DFT results

Q: What does SevenNet-l3i5+D3(BJ) (machine-learned potential) give for CdSnO₂ (space group Cm, monoclinic)?
A: The volume per atom is 18.8 Å³/atom.

Q: What does r²SCAN give for Cl substituting for S (3-fold site) in Ge3C2S2 (space group P3) (1 in 8)?
A: The lattice parameter a is 9.867 Å, the unit-cell edge length c is 3.305 Å, the average nearest-neighbor distance at the 3-coordinate dopant site is 2.583 Å and the change in cell volume per atom is 2.054 %.

Experiment gives WO2 (P21/c) a work function of 4.95 eV.
Q: What does GGA-PBEsol give for the (001) surface of rutile WO2 (space group P42/mnm) (4.0 Å film)?
A: The work function Φ is 3.21 eV.

Task: estimate the GGA-PBEsol result for the (112̄0) facet of YScO₃ (space group R3c, rhombohedral) (film thickness 5.5 Å).
Answer: average nearest-neighbor distance ⟨dNN⟩ 2.067 Å, slab thickness between the outermost nuclei 4.507 Å and shortest nearest-neighbor distance 1.989 Å

Q: What does r²SCAN give for the (010) facet of orthorhombic PtSi (film thickness 5.4 Å)?
A: The average nearest-neighbor distance ⟨dNN⟩ is 2.378 Å, the slab thickness between the outermost nuclei is 3.484 Å and the shortest nearest-neighbor distance is 2.364 Å.

Q: What does LAK give for InAl₅N₆ (space group Cm, monoclinic)?
A: The calculated largest spacing between adjacent energy levels near the Fermi level is 3.377 eV and the calculated energy gap between occupied and unoccupied states is 3.377 eV.

Q: What does MACE-MPA-0 (machine-learned potential) give for the (112̄0) facet of EuGe₂ (space group P6/mmm, hexagonal) (film thickness 4.4 Å)?
A: The surface energy per unit area is 0.66 J m⁻².

In the lab, Fe0.2Co0.8 (alloy) shows a saturation moment per atom of 1.95 μB.
Task: estimate the GGA-PBEsol result for FeCo4 (space group C2/m).
Answer: net spin moment 1.79 μB per atom

Q: What does revTPSS give for Mg₃ZnO₄ (space group Cmmm, orthorhombic)?
A: The calculated electronic band gap is 3.19 eV.

Q: What does r²SCAN give for neutral antisite Cr on the Co sublattice (Cr_Co) in spinel CoCr₂O₄ (space group Fd3̄m, cubic) (28 atoms per supercell, pure elements as reference) (remark: doubtful: it includes the strain energy of another functional's geometry)?
A: The defect formation enthalpy ΔHf is -3.70 eV.

Task: estimate the GGA-PBEsol result for the (0001) facet of ilmenite NiTiO₃ (space group R3̄, rhombohedral) (film thickness 13.6 Å) (remark: not the ground state).
Answer: net spin moment 0.39 μB per atom

Q: What does GGA-PBEsol give for the (001) surface of CdSnO3 (space group Pnma) (11.0 Å film)?
A: The average nearest-neighbor distance ⟨dNN⟩ is 2.089 Å, the slab thickness between the outermost nuclei is 9.982 Å and the shortest nearest-neighbor distance is 1.983 Å.

Q: What does HSEsol give for Ge-site Al (Al_Ge) in β-Ge₃N₄ (space group P6₃/m, hexagonal) (doped with 16.7% aluminum) (remark: doubtful)?
A: The cell spin magnetic moment is 0.998 μ_B and the maximum local spin moment is 0.260 μ_B.

Q: What does GGA-PBE give for SnSi5C6 (space group P31m) (remark: without LO-TO splitting)?
A: The maximum zone-center phonon frequency (no LO-TO splitting) is 847 1/cm.

Task: estimate the GGA-PBEsol result for a neutral Al monovacancy (V_Al) (site 1 of 3) in Al₃GaP₄ (space group Cm, monoclinic) (32-site supercell).
Answer: average displacement of first-nearest-neighbor atoms away from the defect site -0.041 Å and maximum atomic displacement in the host lattice 0.124 Å

Task: estimate the vdW-DF-C09 result for the (111) facet of L12 Ni₃Fe (film thickness 6.0 Å) (remark: doubtful: it includes the strain energy of another functional's geometry).
Answer: surface energy per unit area 2.85 J m⁻²

Task: estimate the r²SCAN result for Zn-site Li (Li_Zn) (4-fold site) in NaZn₄As₃ (space group R3̄m, rhombohedral) (doped with 25% lithium).
Answer: density of states within about 0.4 eV of the Fermi energy 0.297 states/eV per atom

Task: estimate the HSE06 result for the (001) facet of Cs₂CdF₄ (space group I4/mmm, tetragonal) (film thickness 14.9 Å).
Answer: calculated electronic band gap 5.87 eV

In experiments on CrTe (P63/mmc), the ordered moment is 2.45 μB (NiAs type, for Cr).
Task: estimate the r²SCAN result for NiAs-type CrTe.
Answer: density of states within about 0.4 eV of the Fermi energy 0.406 states/eV per atom, spin polarisation near the Fermi level 97.17 % and maximum local spin moment 3.856 μ_B

Q: What does GGA-PBEsol give for PbSi₅ (space group P3m1, trigonal)?
A: The lattice parameter a is 3.989 Å, the unit-cell edge length c is 9.888 Å, the density is 4.236 g/cc, the average nearest-neighbor distance ⟨dNN⟩ is 2.394 Å and the shortest nearest-neighbor distance is 2.336 Å.

Q: What does GGA-PBEsol give for CdZnTe₂ (space group R3m, rhombohedral)?
A: The volume per atom is 30.7 Å³/atom.

Task: estimate the PET-OMat-S (machine-learned potential) result for the (101) surface of theta-Al2Cu (space group I4/mcm) (7.5 Å film).
Answer: surface energy per unit area 1.06 J m⁻²

Task: estimate the r²SCAN result for neutral antisite Ti on the Zr sublattice (Ti_Zr) in Zr₂Ti₃N₅ (space group C2/m, monoclinic) (30-site supercell).
Answer: average displacement of first-nearest-neighbor atoms away from the defect site -0.050 Å and maximum atomic displacement in the host lattice 0.061 Å

Task: estimate the MACE-MPA-0+D3(BJ) (machine-learned potential) result for a free-standing 2D crystal of BiSbSeTe₂ (space group C2/m, monoclinic) (1-layer).
Answer: cleavage energy 0.43 J m⁻²

Q: What does GGA-PBE give for AlB₂As₂P (space group P3m1, trigonal)?
A: The density of states within about 0.4 eV of the Fermi energy is 0.113 states/eV per atom.

Task: estimate the HSEsol result for a (001) film of SrSnP (about 9 Å thick (on the ordered crystal's own axes), with Pb for the outermost Sn) (remark: doubtful: this k-mesh is coarse for a metal).
Answer: work function Φ 4.30 eV

Task: estimate the GGA-PBE result for the (100) surface of LiFeAs (space group P4/nmm) (3.8 Å film).
Answer: average nearest-neighbor distance ⟨dNN⟩ 2.436 Å, slab thickness between the outermost nuclei 2.209 Å and shortest nearest-neighbor distance 2.363 Å

Q: What does LAK give for MgSc₃ (space group Imm2, orthorhombic)?
A: The density of states within about 0.4 eV of the Fermi energy is 1.356 states/eV per atom.

Measurements on SiO2 (amorphous) find an ionisation energy of 9.4 eV.
Task: estimate the AM05 result for the (100) facet of low cristobalite (SiO₂) (film thickness 10.1 Å).
Answer: ionisation energy 6.99 eV

Task: estimate the PBE0 result for GaBAl₁₀N₁₂ (space group P1, triclinic) (remark: doubtful: it includes the strain energy of another functional's geometry).
Answer: ΔE_mix vs. Cm GaAl₅N₆ and Cm BAl₅N₆ 12.42 meV per atom

Q: What does GGA-PBE give for Pb substituting for Al in T2-MgAl2C2 (space group P-3m1) (1 in 12) (remark: doubtful: it includes the strain energy of another functional's geometry)?
A: The substitution energy E_sub is 5.42 eV.

Q: What does r²SCAN give for the (010) facet of MgCd₃S₄ (space group P2₁/m, monoclinic) (film thickness 5.7 Å) (remark: doubtful: it includes the strain energy of another functional's geometry)?
A: The surface energy per unit area is 0.92 J m⁻².